Simulation summary

PBEsol gives Ag₂SiTe₃ (C2/c) a volume of 31.1 Å³/atom. r²SCAN+rVV10 gives Al₂Se₅ (C2/m) (uniaxially strained by -1% along [010]) a volume of 24.8 Å³/atom.